{"compound": "Pb3CdSSe3", "space_group": "Imm2", "system": "uniaxially strained by +1% along [100]", "method": "r2SCAN+rVV10", "remark": "doubtful", "mean electron mass [electron masses]": 0.42}
{"compound": "phosphorus(V) chloride (PCl5)", "space_group": "P21/c", "method": "r2SCAN+D3(BJ)", "mean electron mass [electron masses]": 1.18}
{"compound": "ordered In0.25Ga0.75P", "space_group": "P3m1", "system": "ε_biax = -3% in the (10-10) plane, all other strains zero", "method": "GAM", "mean electron mass [electron masses]": 0.22}
{"compound": "PbSrPBr", "space_group": "R3m", "system": "uniaxially strained by +1% along [1-100]", "method": "rev-vdW-DF2", "mean electron mass [electron masses]": 0.27}